Computed values

formula & space group & theory & remark & result & measured \\
\hline
B6 Ce1 & Pm-3m, #221 & r2SCAN & the magnetic order is undecided & site magnetic moment (max.) 0.95 μ_B; saturation magnetic polarisation J_s 0.00 T; magnitude of the spin polarisation P at the Fermi energy 0.00 % & ordered moment = 0.7 μB (CaB6 type, for Ce, 1.3 K) \\
Ta8 Ti1 & I4/mmm, #139 & r2SCAN+rVV10 & the magnetic order is undecided & site magnetic moment (max.) 0.48 μ_B; saturation magnetic polarisation J_s 0.00 T; magnitude of the spin polarisation P at the Fermi energy 0.00 %; energetic preference for ferromagnetism over the lowest-lying alternative ordering -5 meV per magnetic atom & - \\
Ni7Ru & Fm-3m & OFR2 & - & site magnetic moment (max.) 0.85 μ_B; saturation magnetic polarisation J_s 0.69 T; magnitude of the spin polarisation P at the Fermi energy 43 %; energetic preference for ferromagnetism over the lowest-lying alternative ordering 22 meV per magnetic atom & - \\
Ca1 Ni1 O6 Si2 & C2/c, #15 & HSE06 & - & site magnetic moment (max.) 1.74 μ_B; saturation magnetic polarisation J_s 0.00 T; energetic preference for ferromagnetism over the lowest-lying alternative ordering -1 meV per magnetic atom & - \\
Cu3PtO6 & Cmmm & r2SCAN & - & site magnetic moment (max.) 0.77 μ_B; saturation magnetic polarisation J_s 0.00 T; magnitude of the spin polarisation P at the Fermi energy 0.00 %; energetic preference for ferromagnetism over the lowest-lying alternative ordering -11 meV per magnetic atom & - \\
Mg16 Ni1 P16 Sr7 & Cm, #8 & PBEsol & - & site magnetic moment (max.) 0.84 μ_B; saturation magnetic polarisation J_s 0.00 T; energetic preference for ferromagnetism over the lowest-lying alternative ordering -38 meV per magnetic atom & - \\
Al8 Fe1 Sc2 & P4/mmm, #123 & r2SCAN & - & site magnetic moment (max.) 1.54 μ_B; saturation magnetic polarisation J_s 0.00 T; magnitude of the spin polarisation P at the Fermi energy 0.00 %; energetic preference for ferromagnetism over the lowest-lying alternative ordering -92 meV per magnetic atom & - \\
Cr1 N3 Pr1 Th1 & Imm2, #44 & r2SCAN+rVV10 & 4f moments left out & site magnetic moment (max.) 2.04 μ_B; saturation magnetic polarisation J_s 0.00 T; magnitude of the spin polarisation P at the Fermi energy 0.00 %; energetic preference for ferromagnetism over the lowest-lying alternative ordering -117 meV per magnetic atom & - \\
O36 Ti1 Y17 Zr6 & P1, #1 & r2SCANh & the magnetic order is undecided & site magnetic moment (max.) 1.31 μ_B; saturation magnetic polarisation J_s 0.01 T & - \\
Gd5 Sb3 & P63/mcm, #193 & r2SCAN+rVV10 & - & site magnetic moment (max.) 7.55 μ_B; saturation magnetic polarisation J_s 1.98 T; magnitude of the spin polarisation P at the Fermi energy 3 %; energetic preference for ferromagnetism over the lowest-lying alternative ordering 23 meV per magnetic atom & - \\
VCoSi & Pnma & r2SCAN & - & site magnetic moment (max.) 1.05 μ_B; saturation magnetic polarisation J_s 0.00 T; energetic preference for ferromagnetism over the lowest-lying alternative ordering -29 meV per magnetic atom & - \\
Ce3 Ge7 Os2 & Cmmm, #65 & r2SCAN & - & site magnetic moment (max.) 0.91 μ_B; saturation magnetic polarisation J_s 0.02 T; magnitude of the spin polarisation P at the Fermi energy 12 %; energetic preference for ferromagnetism over the lowest-lying alternative ordering -32 meV per magnetic atom & - \\
O6 Pd1 V2 & P42/mnm, #136 & r2SCAN+U+rVV10 & - & site magnetic moment (max.) 0.77 μ_B; saturation magnetic polarisation J_s 0.00 T; energetic preference for ferromagnetism over the lowest-lying alternative ordering -21 meV per magnetic atom & - \\
Co3 Ga1 Pb2 & P6/mmm, #191 & r2SCAN & - & site magnetic moment (max.) 1.76 μ_B; saturation magnetic polarisation J_s 0.51 T; magnitude of the spin polarisation P at the Fermi energy 36 %; energetic preference for ferromagnetism over the lowest-lying alternative ordering 25 meV per magnetic atom & - \\
Cu1 Ge24 P6 Pt1 Si32 & P1, #1 & r2SCAN & the magnetic order is undecided & site magnetic moment (max.) 0.08 μ_B; saturation magnetic polarisation J_s 0.01 T & - \\
1T''-VTe2 & - & r2SCAN+rVV10 & the magnetic order is undecided & site magnetic moment (max.) 1.78 μ_B; saturation magnetic polarisation J_s 0.22 T; magnitude of the spin polarisation P at the Fermi energy 48 %; energetic preference for ferromagnetism over the lowest-lying alternative ordering 3 meV per magnetic atom & - \\
Zr2C & P-3m1 & r2SCAN & - & site magnetic moment (max.) 0.08 μ_B; saturation magnetic polarisation J_s 0.00 T; magnitude of the spin polarisation P at the Fermi energy 0.00 %; energetic preference for ferromagnetism over the lowest-lying alternative ordering -13 meV per magnetic atom & - \\
Mn8 O48 Sb1 Te8 Y7 & P-1, #2 & HSE06 & the magnetic order is undecided & site magnetic moment (max.) 3.33 μ_B; saturation magnetic polarisation J_s 0.00 T; energetic preference for ferromagnetism over the lowest-lying alternative ordering -2 meV per magnetic atom & - \\
Ca2FeIrO6 & P21/c & r2SCAN & - & site magnetic moment (max.) 3.74 μ_B; saturation magnetic polarisation J_s 0.00 T; energetic preference for ferromagnetism over the lowest-lying alternative ordering -25 meV per magnetic atom & - \\
Br6 Cs1 U1 & R-3, #148 & r2SCAN+rVV10 & the magnetic order is undecided & site magnetic moment (max.) 1.20 μ_B; saturation magnetic polarisation J_s 0.00 T; energetic preference for ferromagnetism over the lowest-lying alternative ordering 0.0 meV per magnetic atom & - \\
O9 Re2 V1 & Cmc21, #36 & r2SCAN+rVV10 & - & site magnetic moment (max.) 0.62 μ_B; saturation magnetic polarisation J_s 0.00 T; energetic preference for ferromagnetism over the lowest-lying alternative ordering -12 meV per magnetic atom & - \\
beta-Ti6Sn5 & - & r2SCAN & the magnetic order is undecided & site magnetic moment (max.) 0.40 μ_B; saturation magnetic polarisation J_s 0.00 T; magnitude of the spin polarisation P at the Fermi energy 0.00 %; energetic preference for ferromagnetism over the lowest-lying alternative ordering -1 meV per magnetic atom & - \\
Hf6 Mo11 O48 Ru1 & Cm, #8 & r2SCAN+rVV10 & the magnetic order is undecided & site magnetic moment (max.) 0.76 μ_B; saturation magnetic polarisation J_s 0.02 T; energetic preference for ferromagnetism over the lowest-lying alternative ordering 0.0 meV per magnetic atom & - \\
Co1 Mg7 O16 V8 & P-1, #2 & HSE06 & - & site magnetic moment (max.) 2.58 μ_B; saturation magnetic polarisation J_s 0.00 T & - \\
Li3GdI3Br3 & R3 & r2SCAN+rVV10 & the magnetic order is undecided & site magnetic moment (max.) 6.98 μ_B; saturation magnetic polarisation J_s 0.28 T; energetic preference for ferromagnetism over the lowest-lying alternative ordering 0.0 meV per magnetic atom & - \\
Ag3 F8 & P21/c, #14 & r2SCAN & the magnetic order is undecided & site magnetic moment (max.) 0.54 μ_B; saturation magnetic polarisation J_s 0.00 T; energetic preference for ferromagnetism over the lowest-lying alternative ordering -1 meV per magnetic atom & - \\
B4 Mn3 Mo1 & Pm, #6 & r2SCAN & - & site magnetic moment (max.) 2.61 μ_B; saturation magnetic polarisation J_s 1.20 T; magnitude of the spin polarisation P at the Fermi energy 30 %; energetic preference for ferromagnetism over the lowest-lying alternative ordering 53 meV per magnetic atom & - \\
F3 Ni1 & R-3, #148 & r2SCAN & - & site magnetic moment (max.) 1.57 μ_B; saturation magnetic polarisation J_s 0.27 T; energetic preference for ferromagnetism over the lowest-lying alternative ordering 12 meV per magnetic atom & - \\
La24 Mg1 O48 Ti7 & Cm, #8 & HSE06 & the magnetic order is undecided & site magnetic moment (max.) 0.76 μ_B; saturation magnetic polarisation J_s 0.05 T; energetic preference for ferromagnetism over the lowest-lying alternative ordering 0.0 meV per magnetic atom & - \\
Cr1 La1 O6 Te1 & P-31c, #163 & r2SCAN+U & - & site magnetic moment (max.) 2.43 μ_B; saturation magnetic polarisation J_s 0.00 T; energetic preference for ferromagnetism over the lowest-lying alternative ordering -5 meV per magnetic atom & - \\
MgTiMo(PO4)3 & R3c & r2SCAN+U & the magnetic order is undecided & site magnetic moment (max.) 1.65 μ_B; saturation magnetic polarisation J_s 0.16 T; energetic preference for ferromagnetism over the lowest-lying alternative ordering 0.0 meV per magnetic atom & - \\
Fe3 Ir5 & Cmmm, #65 & r2SCAN & - & site magnetic moment (max.) 3.24 μ_B; saturation magnetic polarisation J_s 0.00 T; magnitude of the spin polarisation P at the Fermi energy 0.00 %; energetic preference for ferromagnetism over the lowest-lying alternative ordering -130 meV per magnetic atom & - \\